Calculated properties

Within r2SCAN+rVV10, antipolar orthorhombic (Pbca) ZrO₂ co-doped with 3.12 cat.% Mg and 6.25 cat.% Ta (stress-free, one quasi-random Zr29Ta2MgO64 cell) is found to have an effective coordination number around Ta of 6.7, a mean bond length at Ta sites of 2.050 angstrom, an effective coordination number around Zr of 6.8, a mean bond length at Zr sites of 2.147 angstrom, an effective coordination number around Mg of 6.6 and a mean bond length at Mg sites of 2.182 angstrom.
Within r2SCAN+rVV10, monoclinic Hf₀.₅Zr₀.₅O₂, space group P21/c, with Ca on 3.12% and Ta on 6.25% of cation sites (stress-free, one quasi-random Zr15Hf14Ta2CaO64 cell) is found to have an effective coordination number around Ta of 6.7, a mean bond length at Ta sites of 2.047 angstrom, an effective coordination number around Hf of 6.7, a mean bond length at Hf sites of 2.127 angstrom, an effective coordination number around Zr of 6.7 and a mean bond length at Zr sites of 2.138 angstrom.